DFT results

| compound | symmetry | case | functional | result | expt. |
|---|---|---|---|---|---|
| Sr3Cd2As2Se2 | R-3m | - | r2SCAN+rVV10 | enthalpy of formation -1.50 eV per atom | - |
| Ac3BeN3 | P4/mmm | - | r²SCAN | net spin moment 0.00 μ_B/atom | - |
| Sc2OsSi | F-43m | - | r2SCAN+rVV10 | net spin moment 0.00 μ_B/atom | - |
| tetragonal Rh2MnSb | - | - | r²SCAN | shear modulus μ 75 GPa; tensile modulus 197 GPa | - |
| FeW4(N2)2(N3)22Br | P1 | - | r2SCAN+rVV10 | V/N 14.7 Å³ per atom | - |
| Ca2CoSi | R3m | - | r²SCAN | net spin moment 0.00 μ_B/atom | - |
| Ge | R-3m | - | r2SCAN+rVV10 | shear modulus μ 47 GPa; tensile modulus 116 GPa | Ge (Fd-3m): shear modulus 56.46 GPa, Young's modulus 130 GPa |
| LiPa3O8 | Pm-3m | - | r²SCAN | shear modulus μ 83 GPa; tensile modulus 217 GPa | - |
| Zn2Al2Se5 | P21 | - | r²SCAN | calculated Eg 2.74 eV | - |
| NbGa2Al(112) | I-4m2 | - | r²SCAN | surface energy 1.56 J/m^2 | - |
| B8SbAs7 | F-43m | (110) surface | r²SCAN | work function 5.25 eV | - |
| Cu28Be3Ge5 | Cm | - | r²SCAN | net spin moment 0.00 μ_B/atom | - |